DFT results

ZnWN2 [P63mc] by r²SCAN -> density 10.96 g/cm³, cohesive energy 5.18 eV/atom
sulfur [I4mm] by rev-vdW-DF2 -> density 1.69 g/cm³, energy above competing phases 45 meV/atom [lab value: S (rhombic α, Fddd): density 2.07 g/cm³ (293 K)]
Ni2HfZrS6 [P312] by r²SCAN -> density 5.09 g/cm³, energy above competing phases 85 meV/atom, cohesive energy 5.10 eV/atom
chromium gallium carbide [P63/mmc] by r²SCAN -> density 6.50 g/cm³, energy above competing phases -39 meV/atom, cohesive energy 4.46 eV/atom, states at Fermi level 0.37 per eV per atom [lab value: density 6.81 g/cm³ (theoretical density from lattice parameters)]
dimolybdenum carbide [Pbcn] by r²SCAN -> density 9.09 g/cm³, energy above competing phases -27 meV/atom, cohesive energy 6.42 eV/atom, states at Fermi level 0.52 per eV per atom [lab value: density 9.18 g/cm³ (orthorhombic, 298 K); Mo2C (β, hexagonal, P63/mmc): cohesive energy 7.18 eV per atom (atomization energy from thermochemical data at 298 K)]
Ta2WNi9 [I4/mmm] by r²SCAN -> density 12.53 g/cm³, energy above competing phases 8 meV/atom, cohesive energy 5.72 eV/atom, states at Fermi level 0.42 per eV per atom
LiAg2VO4 [Pna21] by r²SCAN -> density 5.35 g/cm³, energy above competing phases 16 meV/atom, cohesive energy 4.60 eV/atom
Mn4Ni7Zn [P4mm] by r²SCAN -> density 8.28 g/cm³, energy above competing phases 22 meV/atom, cohesive energy 4.15 eV/atom, states at Fermi level 0.30 per eV per atom